Computed values

[transition-state theory on HSE06-D3(BJ)//r²SCAN+rVV10] OH-terminated amorphous SiO2 (4.1 OH nm⁻²), reaction O-[C3H9Si]* + Ru(EtCp)2 → O-Ru(EtCp)* + [C3H9Si]EtCp (Ru(EtCp)2 = bis(ethylcyclopentadienyl)ruthenium) at a full inhibitor layer of (dimethylamino)trimethylsilane (bound by SiMe3(NMe2) + H* → SiC3H9* + C2H7N; 2.8 per nm²), in-plane cell area 1.45 nm², pressure of the gas 10 Pa (remark: not checked against measurements; from a constrained structure, not a true saddle; one patch of a glass that a learned potential made; the slab has a lower form; with estimated vibrations): log10 of the first-order rate constant for reaction of the adsorbed species, in s⁻¹, at 250 °C = -38.6